CdAlInSeTe3 (P1, no. 1)
functional: r2SCAN
volume: 33 Å³/atom

LiCa2PSe (P4/mmm)
functional: r²SCAN+D3(BJ)-ATM
volume: 26 Å³/atom